First-principles data

When ordered Bi2S1.5Te1.5 [R3m, #160] (+3% biaxial strain in the (001) plane) is calculated with PBE+D3(BJ), the out-of-plane strain normal to (001) is -3.531 %.
When tetragonal lead(II) titanate (-1.6% biaxial strain in the (001) plane) is calculated with DFT-PBEsol, the out-of-plane strain normal to (001) is 5.835 %.
We ran DFT-r2SCAN on barium monoferrite (BaFe2S4) [I4/m, #87] (+1.6% biaxial strain in the (001) plane) and found that its out-of-plane strain normal to (001) is -0.318 %.
We ran DFT-PBE on Sr2TiSnO6 [I4/m, #87] (+2.4% biaxial strain in the (001) plane) and found that its out-of-plane strain normal to (001) is -1.554 %.
We ran DFT-PBEsol on ordered InP0.2As0.8 [I-4, #82] (-1% biaxial strain in the (001) plane) and found that its out-of-plane strain normal to (001) is 1.119 %.
When CuAu-ordered Ga0.5Al0.5N (-2% biaxial strain in the (001) plane) is calculated with DFT-PBE, the out-of-plane strain normal to (001) is 2.048 %.
We ran rev-vdW-DF2 on Ni11Ge2Se4 [P4mm, #99] (+2.4% biaxial strain in the (001) plane) and found that its out-of-plane strain normal to (001) is -2.506 %.
When Sr2HfTiO6 [I4/m] (-3% biaxial strain in the (001) plane) is calculated with DFT-PBEsol, the out-of-plane strain normal to (001) is 2.063 %.
When alpha-cristobalite silicon(IV) oxide [P41212, #92] (-0.75% biaxial strain in the (001) plane) is calculated with DFT-PBEsol, the out-of-plane strain normal to (001) is -0.265 %.
We ran DFT-PBEsol on β-caesium lead triiodide (-4.5% biaxial strain in the (001) plane) and found that its out-of-plane strain normal to (001) is 2.023 %.
When Zr2TiSiO8 [I-4m2, #119] (-2% biaxial strain in the (001) plane) is calculated with DFT-PBE, the out-of-plane strain normal to (001) is 1.485 %.
When IrAgCuAl9 [P4mm, #99] (+1.5% biaxial strain in the (001) plane) is calculated with DFT-PBEsol, the out-of-plane strain normal to (001) is -1.347 %.
We ran DFT-PBEsol on Cu3Te2 [P4mm, #99] (+3% biaxial strain in the (001) plane) and found that its out-of-plane strain normal to (001) is -2.788 %.
We ran DFT-PBE on LaLuAl2O6 [I-42m] (-1.5% biaxial strain in the (001) plane) and found that its out-of-plane strain normal to (001) is 1.169 %.
We ran DFT-PBE on CoNiSi4 [P4/mmm, #123] (+1.5% biaxial strain in the (001) plane) and found that its out-of-plane strain normal to (001) is -1.617 %.
When Cu3AsSe4 [I-42m, #121] (+2% biaxial strain in the (001) plane) is calculated with DFT-r2SCAN, the out-of-plane strain normal to (001) is -2.576 %.
We ran DFT-PBEsol on Mg4CuO5 [I4/mmm, #139] (-1% biaxial strain in the (001) plane) and found that its out-of-plane strain normal to (001) is 0.829 %.
When Hf3Nb2O10 [I4/mmm, #139] (-1.2% biaxial strain in the (001) plane) is calculated with DFT-r2SCAN, the out-of-plane strain normal to (001) is 0.586 %.
When YSc2GaN4 [P4/mmm, #123] (+0.75% biaxial strain in the (001) plane) is calculated with DFT-PBE, the out-of-plane strain normal to (001) is -0.509 %.
When Ba2TiSnO6 [P4/mmm, #123] (+0.5% biaxial strain in the (001) plane) is calculated with DFT-PBEsol, the out-of-plane strain normal to (001) is -0.325 %.
We ran DFT-PBE on ScGaN2 [P4/mmm] (+1.5% biaxial strain in the (001) plane) and found that its out-of-plane strain normal to (001) is -1.162 %.
When BaPd2CTe [P4mm, #99] (-1% biaxial strain in the (001) plane) is calculated with DFT-PBEsol, the out-of-plane strain normal to (001) is 1.227 %.
When HfZr2NbO8 [P-4m2, #115] (-0.75% biaxial strain in the (001) plane) is calculated with DFT-PBE, the out-of-plane strain normal to (001) is 0.370 %.
We ran DFT-PBEsol on Co3Pt2Cu3 [P4mm, #99] (-1% biaxial strain in the (001) plane) and found that its out-of-plane strain normal to (001) is 1.276 %.